Calculated properties

Task: estimate the r2SCAN result for a Ga atom (neighbours O at 1.83, 1.85, 1.94 and 2.15 Å; H at 1.67 Å; nearest metal Ga at 2.90 Å; 1.64 Å from the defect) at an O vacancy holding two H (charge 0; as two H on metals; the missing O was bonded to 4 Ga; nearest metals Ga at 1.6 Å, Ga at 2.1 Å, Ga at 2.3 Å, Ga at 2.3 Å and Ga at 3.2 Å) in amorphous In-Ga mixed oxide with a molar In-to-Ga ratio of 1:2 (remark: not checked against measurements; a learned potential made the glass; with the core hole its sign may differ).
Answer: initial-state contribution to the Ga 1s binding energy shift from the average over Ga atoms in the defect-free film -0.02 eV and Ga 1s binding energy shift in the initial-state approximation, relative to the same atom without the defect 0.04 eV

Task: estimate the a collision-limit estimate on r²SCAN-D4//PBE0-D3(BJ) result for the gas-phase reaction Zr(NMe2)2(OH)2 → Zr(NMe2)2(OH) + OH (remark: not checked against measurements).
Answer: log10 of an upper bound on the high-pressure rate constant in s⁻¹ at 200 °C -38.6, log10 of an upper bound on the high-pressure rate constant in s⁻¹ at 300 °C -28.9 and log10 of an upper bound on the high-pressure rate constant in s⁻¹ at 400 °C -22.1

Q: What does DD-RSH-CAM give for Mo at an interstitial site (Mo_i) in polar orthorhombic hafnia (Pca21, orthorhombic)?
A: The nearest-neighbor Mo-O distance (charge state 0) is 2.10 Å.

Task: estimate the rev-vdW-DF2 result for a 1T-PtSe2-monolayer-supported Al5 cluster (unreacted with the surface) (remark: the same calculation in r2SCAN+rVV10 missed its lab check; rests on an intact structure that is metastable against reacting with the surface; the flat form isn't level).
Answer: energy of the heaped or upright form less the flat-lying form 0.04 eV

Q: What does transition-state theory on HSE06-D3(BJ)//r²SCAN+rVV10 give for the reaction O-H* + Ru(EtCp)(NC4H4) → O-Ru(NC4H4)* + EtCpH (Ru(EtCp)(NC4H4) = (ethylcyclopentadienyl)(pyrrolyl)ruthenium) on amorphous MoO3 with 4.1 OH per nm² (a model of molybdenum's native oxide) (1.46 nm² cell, gas at 10 Pa) (remark: r2SCAN+rVV10 missed its lab check on sticking probabilities; one patch of a glass that a learned potential made; with estimated vibrations)?
A: The log10 of the net rate per site in s⁻¹ at 150 °C, ignoring competing reactions is -10.4, the log10 of the net rate per site in s⁻¹ at 250 °C, ignoring competing reactions is -7.3, the log10 of the net rate per site in s⁻¹ at 350 °C, ignoring competing reactions is -5.7 and the log10 of the net rate per site in s⁻¹ at 450 °C, ignoring competing reactions is -4.6.

Task: estimate the PBEsol result for P randomly substituted for Si in molybdenum disilicide (MoSi2) (I4/mmm, tetragonal) (5.8 per 100 lattice sites, or 9% of the Si sites).
Answer: d_min(P–P) 2.64 Å, d_min(P–Mo) 2.52 Å, d_min(P–Si) 2.57 Å, d_min(Mo–Mo) 3.10 Å, d_min(Mo–Si) 2.56 Å and d_min(Si–Si) 2.56 Å

Task: estimate the ωB97X-D3(BJ) result for the gas-phase abstraction VOCl3 + H → VOCl2 + HCl.
Answer: molar activation entropy from infinitely separated reactants along the doublet reaction path at 1 bar and 298 K -73.1 J/(mol K) and zero-point vibrational energy contribution to the enthalpy of activation from separated reactants along the doublet path 1.9 kJ mol⁻¹

Task: estimate the r²SCAN+rVV10 result for the band of the O-H stretch of hydrogen-bonded OH bonded to two Al and Hf (one mode per cell) at the reacting site after the step O-H* + Hf(OMe)4 → O-Hf(OMe)3* + MeOH on OH-terminated α-Al2O3(0001) with 15.3 bridging OH nm⁻² (1.4 nm² cell) (remark: the product may have lower forms).
Answer: average length of the stretching bonds 0.973 Å, k∥ (Cartesian, interatomic, along the bond) 43.9 eV/Å² and d(H···O) 2.00 Å

Task: estimate the ωB97X-D3(BJ) result for the product complex for the gas-phase ligand-exchange reaction RhCl3 + AlI3 → RhCl2I + AlClI2 (singlet) (remark: a ground state's spin is unsure).
Answer: entropy change from the isolated reactants at 298 K and 1 bar -186.6 J/(mol K)

Q: What does ωB97M-V//ωB97X-D3(BJ) give for gaseous V(NMe2)2⁺ (cation of: bis(dimethylamido)vanadium)?
A: The ground-state multiplicity is 3.

Q: What does r2SCAN give for an In atom (neighbours O at 2.08, 2.08, 2.18, 2.18 and 2.25 Å; nearest metal Zn at 2.96 Å; 3.48 Å from the defect) at an O vacancy (charge +2; the missing O was bonded to 2 In and 1 Ga; nearest metals In at 2.5 Å, In at 2.6 Å, Ga at 2.6 Å, Ga at 3.2 Å and Zn at 3.2 Å) in amorphous InGaZnO4 cooled from the melt at 3 K/ps (remark: such values missed their lab check, which had only other elements; a learned potential made the glass)?
A: The ¹¹⁵In nuclear quadrupole coupling constant (C_Q) is -308 MHz and the electric field gradient asymmetry parameter is 0.87.

Q: What does B2GP-PLYP-D3(BJ)//ωB97X-D3(BJ) give for the gas-phase dissociative electron attachment e⁻ + Si(OMe)3(OAc) → Si(OMe)3⁻ + OAc (remark: not checked against measurements)?
A: The thermochemical onset at 0 K is 4.08 eV.